[MACE-MPA-0 (machine-learned potential)] HfZr2TiO8 [C222]: cell volume per atom = 14.0 Å³ per atom